| crystal | symmetry | functional | G [GPa] | elastic modulus [GPa] | experimental value |
|---|---|---|---|---|---|
| TeSe5 | C2 | r2SCAN+rVV10 | 12 | 31 | - |
| copper(II) selenite | P-1 | DFT (r2SCAN) | 18 | 43 | - |
| Zr4Co4Si7 | I4/mmm | DFT (r2SCAN) | 127 | 312 | - |
| La3MnFeS7 | P63 | DFT (r2SCAN) | 29 | 75 | - |
| Hf4BN2 | R-3m | DFT (r2SCAN) | 134 | 329 | - |
| NiPdF6 | R-3 | r2SCAN+U | 35 | 85 | - |
| Fe13Rh3 | P4/mmm | DFT (r2SCAN) | 85 | 224 | - |
| Zn5SeS4 | P3m1 | r2SCAN+rVV10 | 33 | 88 | - |
| MnNiSi2 | P21/m | DFT (r2SCAN) | 83 | 209 | - |
| AgCuZnGeTe4 | I-4 | r2SCAN+rVV10 | 21 | 57 | - |
| Hf6C5O | C2/m | DFT (r2SCAN) | 191 | 455 | - |
| delafossite silver indium oxide | R-3m | r2SCAN+rVV10 | 30 | 84 | - |
| B2 potassium bromide | - | DFT (r2SCAN) | 10 | 26 | KBr (Fm-3m): shear modulus = 7.8 GPa (polycrystal, 298 K); KBr (cubic, Fm-3m): Young's modulus = 26.9 GPa (single crystal) |
| CaPb3Te4 | Cmmm | r2SCAN+rVV10 | 26 | 65 | - |
| Ca5Y3Mn3Ti5O24 | P1 | DFT (r2SCAN) | 80 | 208 | - |
| Y3Ni2Ga7 | Cmmm | DFT (r2SCAN) | 56 | 140 | - |